crystal & symmetry & system & functional & remark & result \\
\hline
amorphous oxide of Ga and Zn in the atomic ratio 5:1 & - & O atom (bonded to 3 Ga at 1.83 to 2.05 Å), defect-free, quenched sample 6 & LAK on r²SCAN geometries & such values missed their lab check; a learned potential made the glass & NQCC C_Q for ¹⁷O 5.44 MHz \\
Ge on Ru's site in amorphous Ru80P20 & - & mean over sites & RPBE on r²SCAN geometries & not checked against measurements; a learned potential made the glass; sites were chosen for an easy hop of the host's atom & binding energy to a neighboring Ru vacancy (positive = attractive) 0.30 eV; vacancy-mediated migration barrier into an adjacent Ru vacancy 0.42 eV \\
amorphous indium gallium zinc oxide with an atomic ratio of In:Ga:Zn = 2:1:2 & - & Zn atom (bonded to 4 O; 3.12 Å from the defect) at an O vacancy (charge +2; the missing O was bonded to 2 In and 1 Ga; nearest metals Ga at 2.0 Å, In at 2.4 Å, In at 2.4 Å, Zn at 3.1 Å and Ga at 3.3 Å) & DFT (r2SCAN) & not checked against measurements; a learned potential made the glass; without the cell's charged background, about 0.2 eV higher per unit of positive charge; with the core hole its sign may differ & initial-state ΔBE(Zn 1s) vs. the Zn mean in the defect-free film 0.19 eV; initial-state Zn 1s core-level shift (CLS) from the same atom's binding energy in the pristine structure 0.33 eV \\
reaction HF* → F* + H* on Al/Cu-terminated η2-CuAl(001) (axes b < c < a) & - & - & r²SCAN+rVV10//rev-vdW-DF2 & the same calculation in rev-vdW-DF2 missed its lab check & barrier height from the adsorbed reactant to the transition state 0.07 eV; transition-state energy referenced to the vapor-phase reactant -0.44 eV \\
hafnon (hafnium(IV) silicate) & - & Co on the Hf site, charge -2, spin 3/2, about Cs symmetry, nucleus: Co with 6 O at 2.05 to 2.33 Å, part of the defect and with the most spin & r²SCAN on HSE06 geometries & not checked against measurements & ⁵⁹Co NQCC -74.1 MHz \\
Hf(NH2)F* → Hf(HF)(NH)* on Hf/N-terminated HfN(100) & - & - & harmonic transition-state theory on RPBE//rev-vdW-DF2 & the path's real top is probably higher; probably too high; only an estimate, as no saddle converged; a reactant or product has no intact minimum & lg(k_fwd/s⁻¹) at 200 °C -12.7; lg(k_fwd/s⁻¹) at 300 °C -7.8; lg(k_fwd/s⁻¹) at 400 °C -4.4 \\
wurtzite gallium mononitride & P63mc, No. 186 & Mn-Li pair (Mn_Ga–Li_Ga), charge +1, spin 1/2, about Cs symmetry, nucleus: Ga with 4 N at 1.93 to 2.02 Å, 3.2 Å from the atom with the most spin, mean of 2 alike & PBEsol on HSE06 geometries & the ground state is unsure; may not be the lowest state of this charge; may be spin-contaminated; the isotropic part lacks core polarization & gallium-69 contact hyperfine constant 57.2 MHz; dipolar hyperfine coupling T(⁶⁹Ga) (A∥ = A_iso + 2T) 5.14 MHz \\
uncoated ZrN(100) substrate & - & ordered monolayer of the thiol C18H38S (R-SH → RS* + ½ H2, R = octadecyl), 3.82 molecules per nm², 2 per cell & optB88-vdW on rev-vdW-DF2 geometries & not checked against measurements; noisy by about 0.05 eV & work function Φ of the uncoated substrate 2.70 eV \\
reactant complex of the gas-phase reaction Mo(MeCp)(CO)(NO) + Si(OH)3(Si(OH)3) → Mo(Si(OH)3)2(MeCp)(CO)(NO) & - & singlet; second reactant: a molecular model of an oxygen vacancy, which is an Si-Si bond; surface modeled: silica & PBE0-D3(BJ)//ωB97X-D3(BJ) & not checked against measurements & enthalpy relative to the separated reactants at 298 K -136.0 kJ mol⁻¹ \\
unpassivated (110) face of rutile-structured TiO2 & - & ordered monolayer of the carboxylic acid C12H24O2 (R-COOH → RCOO* + H*, R = undecyl, H* on a surface anion), 3.49 molecules per nm², 2 per cell & BEEF-vdW on rev-vdW-DF2 geometries & not checked against measurements; sensitive to the slab's thickness & energy of reaction per attached molecule starting from the unfunctionalised substrate and the gas (negative if downhill) -1.93 eV \\
beta-trisilicon tetranitride & P63/m, No. 176 & P-Ge pair (P_Si–Ge_Si), charge 0, spin 1/2, about C1 symmetry, nucleus: Si with 4 N at 1.66 to 1.74 Å, 2.99 Å from the atom with the most spin & hybrid DFT (HSE06) & this charge is never the stable one & Voronoi atomic spin population ρ 0.027 electrons; local s-channel spin population (PAW-sphere projection) 0.004 electrons; atomic p spin population ρp (PAW sphere) 0.009 electrons; d-orbital spin population in the atom's PAW sphere 0.007 electrons \\
a Ga vacancy near the interface of SiO2 on the polar faces of GaN & - & 3.3 Å into the GaN from interface 1, the Ga face, (0001), of GaN against SiO2 & DFT (r2SCAN) & one site in one model; one charge is only metastable; a broken-symmetry spin state; the same calculation in HSE06 missed its lab check & defect transition level (+1/0) above EV of GaN -0.02 eV \\